Compound  Space group  Case  Method  Remark  Result
SnS2  Fd-3m  O on S's site  r2SCAN with HSE06 band edges  -  emission width at 300 K (electron capture at charge +1) 0.39 eV
La3YO6  Ia-3  Mg on Y's site  r2SCAN with HSE06 band edges  further charges may be stable  emission width at 300 K (electron capture at charge 0) 0.70 eV